Calculated properties

DFT (r2SCAN) gives BaCaMg4Bi4 (Cmmm) (remark: doubtful: the cell and its end members may not have kept one structure) an enthalpy of mixing ΔH_mix from the I4/mmm end members BaMg2Bi2 and CaMg2Bi2 of 4.991 meV per atom.